DFT results

cation-codoped polar orthorhombic ZrO$_{2}$ containing Lu (6.25% of cation sites) and Nb (6.25% of cation sites), zero stress, single Zr$_{28}$Lu$_{2}$Nb$_{2}$O$_{64}$ SQS, homogeneous polarization switching via the tetragonal phase / r2SCAN (remark: the same calculation in r2SCAN+rVV10 missed its lab check; real films switch at far lower fields) / intrinsic coercive field for forward switching, from the steepest slope of the energy path 9.1 MV/cm / theoretical intrinsic coercivity from the steepest slope of the polarization-reversal path, backward 9.0 MV/cm
polar orthorhombic (Pca21) ZrO2 with Sc on 6.25% of the cation sites and Ta on 6.25% of the cation sites, stress-free, one quasi-random Zr28Sc2Ta2O64 cell, uniform polarization reversal with oxygen crossing the cation planes, through Pbcm / r2SCAN+rVV10 (remark: this method missed its lab check; real films switch at far lower fields) / intrinsic coercive field for forward switching, from the steepest slope of the energy path 13.9 MV/cm / theoretical intrinsic coercivity from the steepest slope of the polarization-reversal path, backward 13.9 MV/cm
wz-Ga$_{0.75}$Sc$_{0.25}$N with a cation-site Y concentration of 8.33%, σ = 0, Ga$_{32}$Sc$_{12}$Y$_{4}$N$_{48}$ SQS (one configuration), homogeneous P reversal, wurtzite → h-BN-like → inverted wurtzite / r2SCAN (remark: the same calculation in r2SCAN+rVV10 missed its lab check; real films switch at far lower fields) / intrinsic coercive field for forward switching, from the steepest slope of the energy path 22.1 MV/cm / theoretical intrinsic coercivity from the steepest slope of the polarization-reversal path, backward 21.6 MV/cm
wz-Al$_{0.75}$Sc$_{0.25}$N with a cation-site Ga concentration of 8.33%, σ = 0, Al$_{32}$Sc$_{12}$Ga$_{4}$N$_{48}$ SQS (one configuration), homogeneous P reversal, wurtzite → h-BN-like → inverted wurtzite / r2SCAN+rVV10 (remark: this method missed its lab check; real films switch at far lower fields) / intrinsic coercive field for forward switching, from the steepest slope of the energy path 19.2 MV/cm / theoretical intrinsic coercivity from the steepest slope of the polarization-reversal path, backward 18.3 MV/cm
polar orthorhombic (Pca21) Hf$_{0.5}$Zr$_{0.5}$O$_{2}$ with Y on 6.25% of the cation sites and compensating vacancies on 1.56% of the O sites, biaxially strained (-2%) (111) film, single Hf$_{15}$Zr$_{15}$Y$_{2}$O$_{63}$ SQS, coherent polarization reversal through the tetragonal structure / LDA (remark: the same calculation in r2SCAN+rVV10 missed its lab check; real films switch at far lower fields) / intrinsic coercive field for forward switching, from the steepest slope of the energy path 8.1 MV/cm / theoretical intrinsic coercivity from the steepest slope of the polarization-reversal path, backward 6.8 MV/cm
hafnium-doped wurtzite Al$_{0.75}$Sc$_{0.25}$N (6.25% of the cation sites) with 2.08% compensating cation vacancies, σ = 0, Al$_{32}$Sc$_{12}$Hf$_{3}$N$_{48}$ SQS (one configuration), homogeneous P reversal, wurtzite → h-BN-like → inverted wurtzite / LDA (remark: the same calculation in r2SCAN+rVV10 missed its lab check; real films switch at far lower fields) / intrinsic coercive field for forward switching, from the steepest slope of the energy path 8.7 MV/cm / theoretical intrinsic coercivity from the steepest slope of the polarization-reversal path, backward 8.0 MV/cm
orthorhombic Pca2₁ Hf$_{0.5}$Zr$_{0.5}$O$_{2}$, biaxially strained (+2%) (001) film, single Hf$_{16}$Zr$_{16}$O$_{64}$ SQS, coherent polarization reversal through the tetragonal structure / r2SCAN+rVV10 (remark: this method missed its lab check; the tetragonal structure is no minimum here, so the path may pass by others; real films switch at far lower fields) / intrinsic coercive field for forward switching, from the steepest slope of the energy path 12.1 MV/cm / theoretical intrinsic coercivity from the steepest slope of the polarization-reversal path, backward 12.1 MV/cm
cation-codoped polar orthorhombic ZrO$_{2}$ containing Ga (3.12% of cation sites) and Ta (3.12% of cation sites), zero stress, single Zr$_{30}$GaTaO$_{64}$ SQS, homogeneous polarization switching via the tetragonal phase / r2SCAN (remark: the same calculation in r2SCAN+rVV10 missed its lab check; real films switch at far lower fields) / intrinsic coercive field for forward switching, from the steepest slope of the energy path 6.5 MV/cm / theoretical intrinsic coercivity from the steepest slope of the polarization-reversal path, backward 8.3 MV/cm